Computed values

SrBiSbO6 (P312), at 10 GPa
functional: PBE+D3
volume: 14.4 Å³ per atom

NbW3Se8 (P-6m2)
functional: rev-vdW-DF2
density: 8.446 g/cm³
mean distance to the nearest neighbour: 2.561 Å
lattice constant a: 3.338 Å
lattice constant c: 26.00 Å
mean distance from the Se site to its 3 nearest neighbours: 2.561 Å